First-principles data

Within PBEsol, S_O (3-fold site) in SrTi₂Nb₂O₆ (space group Cmmm, No. 65) (1 of 18 replaced) is found to have a lattice parameter along the a axis of 5.792 Å, a unit cell dimension b of 5.803 Å, a lattice parameter c of 8.127 Å, a mean dopant–neighbour distance over the 3 closest atoms of 2.381 Å and a change in cell volume per atom of 3.339 %.